First-principles data

At the DFT-PBEsol level, CdZn7S5Se3 (space group P3m1) (remark: doubtful) shows an average high-frequency dielectric constant of 6.704, an average κL at 300 K of 6.703 W/m-K, a lattice thermal conductivity κ⊥ (normal to c) at 300 K of 7.627 W/m-K, a c-axis lattice thermal conductivity at 300 K of 4.854 W/m-K, an orientation-averaged phonon thermal conductivity at 300 K for isotopically pure material of 6.957 W/m-K and a n∞ (orientational average) of 2.589.
According to DFT-r2SCAN, Hf2V2W3 (space group R-3m) has a N(E) within ~0.2 eV of EF of 1.096 states/eV per atom.
At the LAK level, Sc2Co5IrB4 (space group Cmmm) shows a N(E) within ~0.4 eV of EF of 0.473 states/eV per atom.
At the HSEsol+SOC level, MoO2I2 (space group C2/c) (at 4 GPa) shows a N(E) within ~0.2 eV of EF of 0.099 states/eV per atom.
At the DFT-HSE06 level, lime (CaO) shows a calculated VBM–CBM gap of 5.3 eV. Experiment gives CaO (Fm-3m) a band gap of 6.9 eV (direct, optical).
According to DFT-PBEsol, B3 AlP (+3% biaxial strain parallel to (111)) (remark: without LO-TO splitting) has a highest phonon wavenumber at q = 0 (without LO–TO splitting) of 422 cm^-1. Experimentally, unstrained AlP (zincblende, F-43m) has a zone-centre TO phonon of 54.5 meV.
At the DFT-HSE06 level, NaCuHgGeSSe3 (space group P1) shows a calculated direct gap Eg,dir of 1.040 eV and a hole effective mass (harmonic mean over directions) of 0.442 m₀.
According to DFT-r2SCAN, CuGe2Sb2As (space group Cm) has a lattice parameter a of 7.237 angstrom, a lattice parameter b of 12.45 angstrom, a unit-cell edge length c of 4.189 angstrom, a mass per unit volume of 5.691 g/cc, a nearest-neighbor distance averaged over all atoms of 2.453 angstrom and a mean As–neighbor distance (4 nearest neighbors) of 2.402 angstrom.
At the r²SCAN+rVV10 level, 2H-WTe2 (space group P63/mmc) (+2.4% biaxial strain in the (0001) plane) shows a calculated direct gap Eg,dir of 0.848 eV.
At the DFT-HSE06 level, In3AlP2Sb2 (space group P3m1) shows a formation enthalpy of -0.2 eV atom⁻¹.
According to DFT-HSE06, VRh (space group Cmcm) has a calculated VBM–CBM gap of 0.0 eV.
According to DFT-HSE06, Sc2TiGeN (space group P4/mmm) has a calculated VBM–CBM gap of 0.0 eV.